First-principles data

Calculations on an O vacancy with added 2 F near the interface of amorphous HfO2 on amorphous SiO2 (model 2) (0.3 Å into the amorphous HfO2 from interface 1) with r2SCAN meta-GGA (remark: one site in one model; shallow levels aren't counted) yield a stable charge across the gap of amorphous HfO2 of 0.00 e.